At the LDA+U level, ordered Hf₀.₅Ti₀.₅O₂(110) (Pmc2₁, no. 26) (film thickness 3.6 Å) shows an electron affinity (EA) of 3.5 eV.
At the PBEsol level, GaMoAs (Fmm2, no. 42) (+0.8% biaxial strain in the (110) plane) shows an electronic DOS in a window of about ±0.4 eV centered on the Fermi energy of 0.277 states/eV per atom.
At the PBE level, Sn₂ZrHfO₈ (I4̄, no. 82) (remark: doubtful) shows a mean nearest-neighbour distance of 2.028 Å.
At the SCAN level, zincblende beryllium monosulfide(110) (film thickness 20.7 Å) shows an electron affinity (EA) of 3.4 eV.
At the HSE06 level, Na(Mg) (site 2 of 2) in ordered Mg₀.₇₅Cd₀.₂₅F₂ (Cmcm, no. 63) (substituted fraction x = 1/6) shows a calculated maximum gap around the Fermi energy of 6.803 eV, a calculated ε(lowest unoccupied) − ε(highest occupied) of 0.119 eV, a net μ_spin per cell of 1 μ_B and a maximum spin magnetic moment on a single atom of 0.179 μ_B.
According to PBEsol, NiTiGe₂(100) (Pmn2₁, no. 31) (film thickness 7.7 Å) has a surface energy γ of 1.3 J/m2.
At the PBE level, a (110) film of InP (about 8 Å thick) shows an electron affinity (EA) of 4.0 eV.
At the PBEsol level, the (110) surface of InPb4Te5 (I4/mmm) (12.8 Å film) shows an electronic DOS in a window of about ±0.2 eV centered on the Fermi energy of 0.160 states/eV per atom.